With detailed balance with unit sticking on RPBE//rev-vdW-DF2, we obtain for CH3Cl adsorbed on Sc/Si-terminated ScSi(010) (axes c < a < b) (remark: the same calculation in rev-vdW-DF2 missed its lab check on binding energies; the program warned about an electronic state) a log10 of the rate constant for desorption in s⁻¹ at 200 °C of 13.8, a log10 of the rate constant for desorption in s⁻¹ at 300 °C of 13.9 and a log10 of the rate constant for desorption in s⁻¹ at 400 °C of 13.9.